Simulation summary

Calculations on Cu1 In1 Mg1 Te3 (Cm) with r2SCAN yield a density of 5.14 g/cm³, an energy above competing phases of 25 meV/atom and a cohesive energy of 3.04 eV/atom. Calculations on Li3ScO3 (R-3) with HSE06 yield a computed least direct gap of 6.75 eV.